homogeneous gas reaction in which RhH(CO)₃ oxidatively adds SiH₄ to afford RhH₂(SiH₃)(CO)₃
functional: collision-limit rate theory on CCSD(T)//ωB97X-D3(BJ)
remark: the same calculation in ωB97M-V missed its lab check on rates; no saddle was found, and the real rate may be far lower; may be far slower at low pressure
log10 of an upper bound on the rate constant in cm³ molecule⁻¹ s⁻¹ (100 °C, high-pressure limit): -9.4
log10 of an upper bound on the rate constant in cm³ molecule⁻¹ s⁻¹ (200 °C, high-pressure limit): -9.3
log10 of an upper bound on the rate constant in cm³ molecule⁻¹ s⁻¹ (300 °C, high-pressure limit): -9.3
log10 of an upper bound on the rate constant in cm³ molecule⁻¹ s⁻¹ (400 °C, high-pressure limit): -9.4

gas-phase reaction GaF₃ + CH₃OH → Ga(CH₃O)F₂ + HF
functional: collision-limit rate theory on ωB97M-V//ωB97X-D3(BJ)
remark: this method missed its lab check on rates; no saddle was found, and the real rate may be far lower; the pair may be trapped as a complex
log10 of an upper bound on the rate constant in cm³ molecule⁻¹ s⁻¹ (100 °C, high-pressure limit): -11.8
log10 of an upper bound on the rate constant in cm³ molecule⁻¹ s⁻¹ (200 °C, high-pressure limit): -11.3
log10 of an upper bound on the rate constant in cm³ molecule⁻¹ s⁻¹ (300 °C, high-pressure limit): -10.9
log10 of an upper bound on the rate constant in cm³ molecule⁻¹ s⁻¹ (400 °C, high-pressure limit): -10.7

the gas-phase protolysis ScBr3 + HI → ScBr2I + HBr
functional: collision-limit rate theory on PBE0-D3(BJ)//ωB97X-D3(BJ)
remark: the same calculation in ωB97M-V missed its lab check on rates; no saddle was found, and the real rate may be far lower
log10 of an upper bound on the rate constant in cm³ molecule⁻¹ s⁻¹ (100 °C, high-pressure limit): -10.6
log10 of an upper bound on the rate constant in cm³ molecule⁻¹ s⁻¹ (200 °C, high-pressure limit): -10.3
log10 of an upper bound on the rate constant in cm³ molecule⁻¹ s⁻¹ (300 °C, high-pressure limit): -10.1
log10 of an upper bound on the rate constant in cm³ molecule⁻¹ s⁻¹ (400 °C, high-pressure limit): -10.0

gas-phase formation of ScBr₂Cl and AlBrCl₂ from ScBr₃ and AlCl₃ via ligand exchange
functional: collision-limit rate theory on PBE0-D3(BJ)//ωB97X-D3(BJ)
remark: not checked against measurements; no saddle was found, and the real rate may be far lower; the pair may be trapped as a complex
log10 of an upper bound on the rate constant in cm³ molecule⁻¹ s⁻¹ (100 °C, high-pressure limit): -9.7
log10 of an upper bound on the rate constant in cm³ molecule⁻¹ s⁻¹ (200 °C, high-pressure limit): -9.6
log10 of an upper bound on the rate constant in cm³ molecule⁻¹ s⁻¹ (300 °C, high-pressure limit): -9.6
log10 of an upper bound on the rate constant in cm³ molecule⁻¹ s⁻¹ (400 °C, high-pressure limit): -9.6

the gas-phase abstraction WBr5 + SiH3 → WBr4 + SiH3Br
functional: collision theory for hard spheres 5 Å across
remark: not checked against measurements; no saddle was found, and the real rate may be far lower
log10 of an upper bound on the rate constant in cm³ molecule⁻¹ s⁻¹ (100 °C, high-pressure limit): -9.4
log10 of an upper bound on the rate constant in cm³ molecule⁻¹ s⁻¹ (200 °C, high-pressure limit): -9.3
log10 of an upper bound on the rate constant in cm³ molecule⁻¹ s⁻¹ (300 °C, high-pressure limit): -9.3
log10 of an upper bound on the rate constant in cm³ molecule⁻¹ s⁻¹ (400 °C, high-pressure limit): -9.3

insertion reaction Al(CH₃)₂Cl + SiCl₂ → Al(SiCl₃)(CH₃)₂ in the gas phase
functional: collision-limit rate theory on PBE0-D3(BJ)//ωB97X-D3(BJ)
remark: the same calculation in ωB97M-V missed its lab check on rates; no saddle was found, and the real rate may be far lower; may be far slower at low pressure
log10 of an upper bound on the rate constant in cm³ molecule⁻¹ s⁻¹ (100 °C, high-pressure limit): -9.5
log10 of an upper bound on the rate constant in cm³ molecule⁻¹ s⁻¹ (200 °C, high-pressure limit): -9.4
log10 of an upper bound on the rate constant in cm³ molecule⁻¹ s⁻¹ (300 °C, high-pressure limit): -9.4
log10 of an upper bound on the rate constant in cm³ molecule⁻¹ s⁻¹ (400 °C, high-pressure limit): -9.4

the gas-phase reaction Al(CH3CH(CH3)O)(CH3)2 + Si(OH)(NH2)3 → Al(OSi(NH2)3)(CH3)2 + CH3CH(CH3)OH, second reactant: a molecular model of a silanol on nitride; surface modeled: silicon nitride
functional: collision theory for hard spheres 5 Å across
remark: not checked against measurements; no saddle was found, and the real rate may be far lower
log10 of an upper bound on the rate constant in cm³ molecule⁻¹ s⁻¹ (100 °C, high-pressure limit): -9.5
log10 of an upper bound on the rate constant in cm³ molecule⁻¹ s⁻¹ (200 °C, high-pressure limit): -9.5
log10 of an upper bound on the rate constant in cm³ molecule⁻¹ s⁻¹ (300 °C, high-pressure limit): -9.4
log10 of an upper bound on the rate constant in cm³ molecule⁻¹ s⁻¹ (400 °C, high-pressure limit): -9.4

gas-phase ligand exchange Ni(CH2CHCH2)Cp + AlI3 → NiCpI + Al(CH2CHCH2)I2
functional: collision-limit rate theory on r2SCAN-D4//ωB97X-D3(BJ)
remark: not checked against measurements; no saddle was found, and the real rate may be far lower; needs a change of spin, so may be far slower
log10 of an upper bound on the rate constant in cm³ molecule⁻¹ s⁻¹ (100 °C, triplet path, high-pressure limit): -17.2
log10 of an upper bound on the rate constant in cm³ molecule⁻¹ s⁻¹ (200 °C, triplet path, high-pressure limit): -15.2
log10 of an upper bound on the rate constant in cm³ molecule⁻¹ s⁻¹ (300 °C, triplet path, high-pressure limit): -14.0
log10 of an upper bound on the rate constant in cm³ molecule⁻¹ s⁻¹ (400 °C, triplet path, high-pressure limit): -13.1

gas-phase formation of AlClF₂ and AlCl₂F from AlF₃ and AlCl₃ via ligand exchange
functional: collision-limit rate theory on PBE0-D3(BJ)//ωB97X-D3(BJ)
remark: not checked against measurements; no saddle was found, and the real rate may be far lower; the pair may be trapped as a complex
log10 of an upper bound on the rate constant in cm³ molecule⁻¹ s⁻¹ (100 °C, high-pressure limit): -9.6
log10 of an upper bound on the rate constant in cm³ molecule⁻¹ s⁻¹ (200 °C, high-pressure limit): -9.5
log10 of an upper bound on the rate constant in cm³ molecule⁻¹ s⁻¹ (300 °C, high-pressure limit): -9.5
log10 of an upper bound on the rate constant in cm³ molecule⁻¹ s⁻¹ (400 °C, high-pressure limit): -9.4

gas-phase formation of HfClF₃ and TiCl₃F from HfF₄ and TiCl₄ via ligand exchange
functional: collision-limit rate theory on r2SCAN-D4//ωB97X-D3(BJ)
remark: not checked against measurements; no saddle was found, and the real rate may be far lower
log10 of an upper bound on the rate constant in cm³ molecule⁻¹ s⁻¹ (100 °C, high-pressure limit): -9.7
log10 of an upper bound on the rate constant in cm³ molecule⁻¹ s⁻¹ (200 °C, high-pressure limit): -9.6
log10 of an upper bound on the rate constant in cm³ molecule⁻¹ s⁻¹ (300 °C, high-pressure limit): -9.6
log10 of an upper bound on the rate constant in cm³ molecule⁻¹ s⁻¹ (400 °C, high-pressure limit): -9.6

gas-phase reaction ScCl₃ + CH₃OH → Sc(CH₃O)Cl₂ + HCl
functional: collision-limit rate theory on PBE0-D3(BJ)//ωB97X-D3(BJ)
remark: the same calculation in ωB97M-V missed its lab check on rates; no saddle was found, and the real rate may be far lower; the pair may be trapped as a complex
log10 of an upper bound on the rate constant in cm³ molecule⁻¹ s⁻¹ (100 °C, high-pressure limit): -10.8
log10 of an upper bound on the rate constant in cm³ molecule⁻¹ s⁻¹ (200 °C, high-pressure limit): -10.4
log10 of an upper bound on the rate constant in cm³ molecule⁻¹ s⁻¹ (300 °C, high-pressure limit): -10.2
log10 of an upper bound on the rate constant in cm³ molecule⁻¹ s⁻¹ (400 °C, high-pressure limit): -10.0

gas-phase formation of MoO₂ClI and Al(CH₃)₂I from MoO₂I₂ and Al(CH₃)₂Cl via ligand exchange
functional: collision-limit rate theory on ωB97M-V//ωB97X-D3(BJ)
remark: not checked against measurements; no saddle was found, and the real rate may be far lower
log10 of an upper bound on the rate constant in cm³ molecule⁻¹ s⁻¹ (100 °C, high-pressure limit): -11.1
log10 of an upper bound on the rate constant in cm³ molecule⁻¹ s⁻¹ (200 °C, high-pressure limit): -10.7
log10 of an upper bound on the rate constant in cm³ molecule⁻¹ s⁻¹ (300 °C, high-pressure limit): -10.4
log10 of an upper bound on the rate constant in cm³ molecule⁻¹ s⁻¹ (400 °C, high-pressure limit): -10.2